Crystal	Case	Theory	Remark	Initial-state O 1s core-level binding energy shift relative to the O average in the defect-free film [eV]	O 1s binding energy shift in the initial-state approximation, relative to the same atom without the defect [eV]
a-InGaZnO₄ obtained at a quenching rate of 270 K ps⁻¹	O atom (bonded to 2 Ga; 2.50 Å from the defect) at interstitial H (charge -1; as H on metal; nearest metals In at 1.8 Å, In at 2.8 Å, Zn at 3.1 Å, Ga at 3.1 Å and Zn at 3.3 Å)	r²SCAN	not checked against measurements; a learned potential made the glass; usually not the lowest form at this charge; without the cell's charged background, about 0.2 eV higher per unit of positive charge; with the core hole its sign may differ	-0.44	-0.16